Computed values

Calculations on a surface Hf atom (bonded to 6 O, and to Cl of the adsorbate; 3.1 Å below the adsorbate-free surface's top heavy atom) beside the adsorbed product of the step O-H* + ZrCl4 → O-ZrCl3* + HCl on amorphous HfO2 bearing 6.7 OH groups per square nanometer (surface coverage 0.84 nm⁻²) with HSE06 ΔSCF on r2SCAN+rVV10 geometries (remark: its lab check passed, but had no case like this; one small patch, and a learned potential made the glass; the product may have lower forms; less sure for a transition metal in a compound) yield a Hf 4f7/2 CLS relative to the substrate component of 0.57 eV.